Formula; Symmetry; System; Functional; Remark; Result
orthorhombic BaZnO2; Cmcm; -; DFT-PBEsol; -; "lowest Γ-point phonon frequency excluding acoustic modes (imaginary reported as negative) 75.36 1/cm; average high-frequency dielectric constant 4.582; n∞ (orientational average) 2.141"
hexagonal Ti2Cu2InGa; P-6m2; -; DFT-PBEsol; -; lowest Γ-point phonon frequency excluding acoustic modes (imaginary reported as negative) 34.18 1/cm
Br2ICl; C2/m; -1.5% biaxial strain in the (001) plane; rVV10; doubtful: it relaxed to a cell whose proportions differ from the given one's by over 8%; lowest Γ-point phonon frequency excluding acoustic modes (imaginary reported as negative) 32.47 1/cm
tetragonal In4NP2As; P-4m2; -; DFT-PBEsol; -; "lowest Γ-point phonon frequency excluding acoustic modes (imaginary reported as negative) 44.75 1/cm; κl,avg (300 K) 15.85 W/m-K; in-plane (⊥ c) lattice thermal conductivity at room temperature 17.32 W/m-K; phonon thermal conductivity along the c-axis at room temperature 12.90 W/m-K; Tr(κL)/3 at room temperature with zero isotopic mass variance 15.87 W/m-K"
orthorhombic Mg2GeO4; Imma; lattice parameters set to Mg2SiO4 values; rigid-ion Morse (force field); -; lowest Γ-point phonon frequency excluding acoustic modes (imaginary reported as negative) 163.6 1/cm
tetragonal TaAg2Cu3; P4mm; under an applied pressure of 16 GPa; DFT-PBEsol; -; lowest Γ-point phonon frequency excluding acoustic modes (imaginary reported as negative) 89.74 1/cm
Fe8B3C; P422; -; DFT-r2SCAN; -; lowest Γ-point phonon frequency excluding acoustic modes (imaginary reported as negative) -249.7 1/cm
tetragonal Sc2RuCu2; I4/mmm; -; PET-OMat-S (machine-learned potential); -; lowest Γ-point phonon frequency excluding acoustic modes (imaginary reported as negative) 119.8 1/cm
rhombohedral W2GaC; R3m; (0001) plane strained biaxially by +2.4%; DFT-PBEsol; -; lowest Γ-point phonon frequency excluding acoustic modes (imaginary reported as negative) 115.3 1/cm
tetragonal Ca2CdNSb; P4/mmm; lattice parameters set to Ca2ZnNSb values; HSE12; -; lowest Γ-point phonon frequency excluding acoustic modes (imaginary reported as negative) -42.72 1/cm
orthorhombic Lu2S2Te; Immm; -; DFT-r2SCAN; -; lowest Γ-point phonon frequency excluding acoustic modes (imaginary reported as negative) 40.65 1/cm
MgNi2Cu3; P6/mmm; -; HSE12s; -; lowest Γ-point phonon frequency excluding acoustic modes (imaginary reported as negative) -46.83 1/cm
In3Ga2P3Sb2; R3m; +2% uniaxial strain along [1-100]; PET-OMat-S+D3(BJ) (machine-learned potential); -; lowest Γ-point phonon frequency excluding acoustic modes (imaginary reported as negative) 20.74 1/cm
tetragonal TiNbGe; I4/mmm; lattice parameters set to TiVGe values; DFT-r2SCAN; -; lowest Γ-point phonon frequency excluding acoustic modes (imaginary reported as negative) 127.7 1/cm
orthorhombic Rb4HCl3; Cmmm; -; DFT (LDA); -; lowest Γ-point phonon frequency excluding acoustic modes (imaginary reported as negative) 39.66 1/cm
orthorhombic HfNi5; Cmmm; (100) plane strained biaxially by +3%; PET-OMAD-S (machine-learned potential); -; lowest Γ-point phonon frequency excluding acoustic modes (imaginary reported as negative) 117.3 1/cm